Simulation summary

When a surface As atom (bonded to 3 Ga, and to Hf of the adsorbate; 0.1 Å below the adsorbate-free surface's top heavy atom) beside intact adsorbed Hf(NMe2)4 on bare GaAs(110) (coverage 0.74 per nm²) is calculated with r²SCAN ΔSCF on r²SCAN+rVV10 geometries (remark: its lab check passed, but had no case like this; its calibration, in a metal, may not carry over), the core-level As 3d5/2 binding energy (from the vacuum level of the adsorbate-free surface, calibrated to one measured line) is 45.34 eV.

When the band of the Mo-O stretch of O bonded to Mo and Si (mixed with the Si-O stretch of O bonded to Mo and Si; one mode per cell) at the reacting site after the step O-H* + MoO2Cl2 → O-MoO2Cl* + HCl on OH/H-terminated Si(100)-(2×1) (one of each per dimer, all OH on the same side of the dimer row) (in-plane cell area of 1.2 nm²) is calculated with GGA-PBEsol (remark: not checked against measurements; the product may have lower forms; rough, from few k-points), the infrared intensity (per cell, summed over both in-plane directions) is 32 km/mol.

We ran r²SCAN on HSE06 geometries on As on N's site next to Ca on Ga's site in wurtzite GaN (space group P63mc) (charge +2, spin 1/2, about C1 symmetry, nucleus: Ga with 3 N at 1.90 to 1.94 Å and 1 As at 2.38 Å, 2.38 Å from the atom with the most spin) (remark: the isotropic part lacks core polarization; in a test radical the isotropic part was over 25% off the all-electron value) and found that its isotropic ⁶⁹Ga hyperfine coupling a is -7.41 MHz and its axial ⁶⁹Ga hyperfine coupling b (A∥ = a + 2b) is 16.2 MHz.

When Bi incorporated on the C sublattice in vanadium aluminum carbide (space group P6₃/mmc, No. 194) is calculated with optB86b-vdW on r²SCAN geometries (remark: not checked against measurements), the solution energy (against bulk Bi and diamond) is 10.08 eV.

When the reaction Ni(CH2CHCH2)(Cp)* → Ni(CH2CHCH2)* + (Cp)* on Ni/Si-terminated NiSi(111) precovered with 7.8 Ni per nm² (in-plane cell area 1.16 nm²) is calculated with rev-vdW-DF2 (remark: this method missed its lab check on clean surfaces' barriers; an adsorbed state may be short-lived; only an estimate, as no saddle converged), the activation barrier from the adsorbed reactant is 0.08 eV.

We ran RPBE//rev-vdW-DF2 on the Ni(CH₃)Cl* + H* -> NiCl* + CH₄* step on the Al-terminated NiAl(100) slab and found that its activation barrier from the separately adsorbed reactants is 1.00 eV.

We ran RPBE-D3//r²SCAN+rVV10 on EtSH adsorbed on fluorinated MgO(111), with 13.1 bridging F per nm² (intact molecule, surface coverage 1.09 nm^-2) (remark: not checked against measurements) and found that its adsorption energy (negative if bound) is -0.33 eV.

We ran r²SCAN-D4/SMD//B3LYP-D4 on wet-chemical oxidation of the Ge–Ge bond in the germanium model GeH₂(GeH₃)-GeH₃ with aqueous H₂O₂ as the oxidant (+6 explicit H2O, 1 M etchant, 1-step oxidation) (remark: this method missed its lab check; another saddle is lower in this method; ωB97M-V's barriers for Ge and SiGe are far above those from measured etch rates) and found that its Gibbs energy barrier at 25 °C (largest rise from the reactants or any minimum reached first) is 135.5 kJ/mol and its log10 of the Eyring rate per bond in s⁻¹ (25 °C, 1 mol/L of etchant) is -10.9.